formula  space group  case  method  remark  result
AlSbTeZn  Pmm2  wavelength: 355, thickness: 2000, diameter: 80, bias: 5, gap: HSE06, bands: semilocal  a photodiode's simulation (drift-diffusion, with HSE06's gap and AMSET on r²SCAN's bands)  -  PD bandwidth 9.31 GHz; QE (λ = 355 nm) 100 %; efficiency-bandwidth product 9.31 GHz; saturation current density J_sat 657.5 A/cm²
spinel magnesium orthogermanate  -  wavelength: 193, thickness: 1200, diameter: 40, bias: 3, gap: HSE06, bands: semilocal, shift: 1  a photodiode's simulation (drift-diffusion from r²SCAN and HSE06, with an input set by hand)  with an input set by hand  PD bandwidth 21.25 GHz; QE (λ = 193 nm) 100 %; efficiency-bandwidth product 21.21 GHz; saturation current density J_sat 3475.4 A/cm²
silver tetrabromoaluminate  P-42c  -  a photodiode's simulation (drift-diffusion, with HSE06's gap and AMSET on r²SCAN's bands)  for evenly absorbed light, since the calculation absorbs none  PD bandwidth 0.14 GHz; saturation current density J_sat 16.3 A/cm²
barium polonide  Fm-3m  wavelength: 500, thickness: 2000, diameter: 50, bias: 3, gap: HSE06, bands: semilocal  a photodiode's simulation (drift-diffusion, with HSE06's gap and AMSET on r²SCAN's bands)  -  PD bandwidth 1.38 GHz; QE (λ = 500 nm) 100 %; efficiency-bandwidth product 1.38 GHz; saturation current density J_sat 65.6 A/cm²
As2P3Se9  P21/c  -  a photodiode's simulation (drift-diffusion, with HSE06's gap and AMSET on r²SCAN's bands)  for evenly absorbed light, since the calculation absorbs none  PD bandwidth 0.79 GHz; saturation current density J_sat 800.6 A/cm²
InS3Sb  Pnma  -  a photodiode's simulation (drift-diffusion, with HSE06's gap and AMSET on r²SCAN's bands)  -  PD bandwidth 2.00 GHz; efficiency-bandwidth product 2.00 GHz; saturation current density J_sat 274.0 A/cm²; QE (λ = 355 nm) 100 %
As2O9S2  P21/c  -  a photodiode's simulation (drift-diffusion, with HSE06's gap and AMSET on r²SCAN's bands)  for evenly absorbed light, since the calculation absorbs none  PD bandwidth 0.11 GHz; saturation current density J_sat 23.6 A/cm²
yttrium indium selenide YInSe3  Pnma  wavelength: 670, thickness: 2000, diameter: 20, bias: 3, gap: HSE06, bands: semilocal  a photodiode's simulation (drift-diffusion, with HSE06's gap and AMSET on r²SCAN's bands)  -  PD bandwidth 1.88 GHz; QE (λ = 670 nm) 100 %; efficiency-bandwidth product 1.88 GHz; saturation current density J_sat 314.1 A/cm²
dysprosium aluminum sulfide Dy3AlS6  Cmc21  wavelength: 355, thickness: 2000, diameter: 80, bias: 5, gap: HSE06, bands: semilocal  a photodiode's simulation (drift-diffusion, with HSE06's gap and AMSET on r²SCAN's bands)  -  PD bandwidth 1.73 GHz; QE (λ = 355 nm) 100 %; efficiency-bandwidth product 1.72 GHz; saturation current density J_sat 224.6 A/cm²
sodium zinc arsenide NaZnAs  Pnma  -  a photodiode's simulation (drift-diffusion, with HSE06's gap and AMSET on r²SCAN's bands)  -  PD bandwidth 7.19 GHz; efficiency-bandwidth product 7.19 GHz; saturation current density J_sat 1236.3 A/cm²; QE (λ = 193 nm) 100 %
Se2TeZn3  Imm2  wavelength: 580, thickness: 500, diameter: 5, bias: 0, gap: HSE06, bands: semilocal  a photodiode's simulation (drift-diffusion, with HSE06's gap and AMSET on r²SCAN's bands)  -  PD bandwidth 36.79 GHz; QE (λ = 580 nm) 65 %; efficiency-bandwidth product 23.98 GHz; saturation current density J_sat 9867.2 A/cm²
Ca2CeO4  Pbam  wavelength: 266, thickness: 1200, diameter: 40, bias: 3, gap: HSE06, bands: semilocal, electron mobility: 0.98  a photodiode's simulation (drift-diffusion from r²SCAN and HSE06, with an input set by hand)  with an input set by hand  PD bandwidth 0.456 GHz; QE (λ = 266 nm) 95 %; efficiency-bandwidth product 0.43 GHz; saturation current density J_sat 223.1 A/cm²
ilmenite-type TlSbO3  R-3  -  a photodiode's simulation (drift-diffusion, with HSE06's gap and carriers and r²SCAN+rVV10's spectrum)  for evenly absorbed light, since the calculation absorbs none  PD bandwidth 3.53 GHz; saturation current density J_sat 1862.4 A/cm²
radium nickel oxide RaNiO2  Cmcm  -  a photodiode's simulation (drift-diffusion, with HSE06's gap and AMSET on r²SCAN+U's bands)  -  PD bandwidth 2.19 GHz; efficiency-bandwidth product 1.44 GHz; saturation current density J_sat 1925.4 A/cm²
magnesium diarsenate  C2  -  a photodiode's simulation (drift-diffusion, with HSE06's gap and AMSET on r²SCAN's bands)  -  PD bandwidth 2.95 GHz; efficiency-bandwidth product 2.95 GHz; saturation current density J_sat 337.3 A/cm²; QE (λ = 193 nm) 100 %
yellow-phase RbSnI3  Pnma  -  a photodiode's simulation (drift-diffusion, with HSE06's gap and AMSET on r²SCAN's bands)  for evenly absorbed light, since the calculation absorbs none  PD bandwidth 0.32 GHz; saturation current density J_sat 115.3 A/cm²
Cu2HgS4Si  Pmn21  -  a photodiode's simulation (drift-diffusion, with HSE06's gap and carriers and r²SCAN's spectrum)  for evenly absorbed light, since the calculation absorbs none  PD bandwidth 1.86 GHz; saturation current density J_sat 399.3 A/cm²
stannite CuGaSe4Zn2  -  -  a photodiode's simulation (drift-diffusion, with HSE06's gap and carriers and r²SCAN's spectrum)  for evenly absorbed light, since the calculation absorbs none  PD bandwidth 5.63 GHz; saturation current density J_sat 909.0 A/cm²
Cu2S3SiTeZn  Cm  -  a photodiode's simulation (drift-diffusion, with HSE06's gap and AMSET on r²SCAN's bands)  -  PD bandwidth 14.73 GHz; efficiency-bandwidth product 8.18 GHz; saturation current density J_sat 3709.8 A/cm²
barium tetragermanate  P321  wavelength: 193, thickness: 2000, diameter: 50, bias: 3, gap: HSE06, bands: semilocal, shift: 0.98  a photodiode's simulation (drift-diffusion from r²SCAN and HSE06, with an input set by hand)  with an input set by hand  PD bandwidth 0.24 GHz; QE (λ = 193 nm) 85 %; efficiency-bandwidth product 0.20 GHz; saturation current density J_sat 99.1 A/cm²
potassium hafnium sulfide K2Hf2S5  C2/m  wavelength: 850, thickness: 1000, diameter: 20, bias: 1, gap: HSE06, bands: hse06  a photodiode's simulation (drift-diffusion, with HSE06's gap and carriers and r²SCAN+rVV10's spectrum)  for evenly absorbed light, since the calculation absorbs none  PD bandwidth 2.453 GHz; saturation current density J_sat 923.4 A/cm²
Ge4Se6Si  Cc  wavelength: 430, thickness: 500, diameter: 20, bias: 1.2, gap: HSE06, bands: hse06  a photodiode's simulation (drift-diffusion, with HSE06's gap and carriers and r²SCAN+rVV10's spectrum)  -  PD bandwidth 4.78 GHz; QE (λ = 430 nm) 100 %; efficiency-bandwidth product 4.78 GHz; saturation current density J_sat 760.7 A/cm²
AsGeSe  Pnna  -  a photodiode's simulation (drift-diffusion, with HSE06's gap and AMSET on r²SCAN's bands)  -  PD bandwidth 3.70 GHz; efficiency-bandwidth product 3.70 GHz; saturation current density J_sat 180.5 A/cm²; QE (λ = 355 nm) 100 %
orthorhombic indium(II) sulfide  Pnnm  wavelength: 405, thickness: 500, diameter: 20, bias: 1.2, gap: G0W0, bands: semilocal  a photodiode's simulation (drift-diffusion, with G0W0's gap and AMSET on r²SCAN's bands)  -  PD bandwidth 26.37 GHz; QE (λ = 405 nm) 100 %; efficiency-bandwidth product 26.37 GHz; saturation current density J_sat 4997.7 A/cm²
magnesium zinc telluride Mg2ZnTe3  Cc  wavelength: 355, thickness: 2000, diameter: 80, bias: 5, gap: HSE06, bands: semilocal, shift: 0.58  a photodiode's simulation (drift-diffusion from r²SCAN+rVV10 and HSE06, with an input set by hand)  with an input set by hand  PD bandwidth 9.85 GHz; QE (λ = 355 nm) 100 %; efficiency-bandwidth product 9.82 GHz; saturation current density J_sat 811.4 A/cm²
strontium copper scandium telluride SrCuScTe3  Cmcm  -  a photodiode's simulation (drift-diffusion, with HSE06's gap and AMSET on r²SCAN's bands)  -  PD bandwidth 13.98 GHz; efficiency-bandwidth product 13.98 GHz; saturation current density J_sat 1857.8 A/cm²; QE (λ = 405 nm) 100 %
InAsSe  Pnma  -  a photodiode's simulation (drift-diffusion, with HSE06's gap and carriers and r²SCAN+rVV10's spectrum)  -  PD bandwidth 28.04 GHz; efficiency-bandwidth product 19.49 GHz; saturation current density J_sat 11347.4 A/cm²; QE (λ = 850 nm) 70 %
zinc vanadium nitride Zn2VN3  Cmc21  -  a photodiode's simulation (drift-diffusion, with HSE06's gap and AMSET on r²SCAN's bands)  -  PD bandwidth 23.91 GHz; efficiency-bandwidth product 21.17 GHz; saturation current density J_sat 8139.2 A/cm²; QE (λ = 405 nm) 89 %
spinel mercury thioindate  -  -  a photodiode's simulation (drift-diffusion, with HSE06's gap and AMSET on r²SCAN's bands)  -  PD bandwidth 10.58 GHz; efficiency-bandwidth product 10.58 GHz; saturation current density J_sat 685.8 A/cm²; QE (λ = 355 nm) 100 %
magnesium cadmium tungsten oxide Mg2CdWO6  R3  -  a photodiode's simulation (drift-diffusion, with HSE06's gap and AMSET on r²SCAN's bands)  -  PD bandwidth 2.4127 GHz; efficiency-bandwidth product 2.41 GHz; saturation current density J_sat 394.5 A/cm²; QE (λ = 213 nm) 100 %
cadmium diphosphide  Pna21  -  a photodiode's simulation (drift-diffusion, with HSE06's gap and carriers and r²SCAN+rVV10's spectrum)  for evenly absorbed light, since the calculation absorbs none  PD bandwidth 25.55 GHz; saturation current density J_sat 11957.9 A/cm²
sodium zinc orthosilicate  Pc  -  a photodiode's simulation (drift-diffusion, with HSE06's gap and AMSET on r²SCAN's bands)  -  PD bandwidth 4.09 GHz; efficiency-bandwidth product 4.09 GHz; saturation current density J_sat 218.6 A/cm²; QE (λ = 193 nm) 100 %